Computed values

Calculations on TbAl2Ge2 in P-3m1 with r2SCAN yield an ε2 at 0.5 eV excluding the intraband (Drude) term of 8.0, an ε2 at 0.75 eV excluding the intraband (Drude) term of 16, an ε2 at 1 eV excluding the intraband (Drude) term of 24, an ε2 at 1.25 eV excluding the intraband (Drude) term of 14, an ε2 at 1.5 eV excluding the intraband (Drude) term of 13 and an ε2 at 2 eV excluding the intraband (Drude) term of 14.